Computed values

Task: estimate the r²SCAN molecular dynamics result for the recoil ejection of AlF from the surface of (111) surface of aluminum, initially bare, with 3.6 fluorine atoms added per square nanometer (single trajectory, E_recoil = 5.645 eV, AlF kicked collectively along the outward normal, 3 Al–Al + 2 Al–F bonds to the surface, Al depth 1.57 Å below the top atom, cell area 0.83 nm², 0 K).
Answer: normal translational energy of AlF at t = 12.34 fs 4.51 eV, normal translational energy of AlF at t = 24.54 fs 2.82 eV, normal translational energy of AlF at t = 40.47 fs 1.40 eV, normal translational energy of AlF at t = 69.89 fs 0.41 eV, normal translational energy of AlF at t = 112.39 fs 0.23 eV and normal translational energy of AlF at t = 167.96 fs 0.19 eV